First-principles data

an adatom of S on free-standing monolayer 1T-ZrS2
functional: hybrid DFT (HSE06)
remark: one charge is never the lowest in HSE06 (negative U); such values missed their lab check
(0/−) acceptor level above the valence band: 2.12 eV
(0/−) acceptor level below the conduction band: -0.06 eV

zinc-blende GaSb (F-43m), vanadium (V, which isn't a vacancy) on Ga's site, in its lowest form at each charge
functional: DD-r2SCAN
remark: not checked against measurements
(0/−) acceptor level above the valence band: 0.62 eV
d(E_T − E_V)/dp, 0/-1 level: 9 meV/GPa
pressure dependence of the (0/-1) level depth below E_C, d(E_C − E_T)/dP: 136 meV/GPa